compound; case; theory; d_TS(Si–Cl) of the bond formed in the reaction [angstrom]; d_TS(H–Si) of the bond formed in the reaction [angstrom]; Cl–Si separation at the saddle point for the bond that breaks [angstrom]; Si–H separation at the saddle point for the bond that breaks [angstrom]; lower limit of the transition-state imaginary frequency [1/cm]; ZPE correction to E_TS (reference: separated reactants) [eV]
Si(100)-(2×1) with two Cl per dimer, one on each dimer atom; reaction Cl* + Si3H8 → H* + SiH(SiH3)2Cl, supercell area of 1.18 nm²; r2SCAN+rVV10; 2.56; 1.65; 2.38; 1.73; 221; 0.00